Within LDA, Cd2SnSe3 (P-3m1) is found to have a V/N of 23.0 Å^3/atom.

Within LDA, WAsI (No. 187) is found to have a V/N of 20.3 Å^3/atom.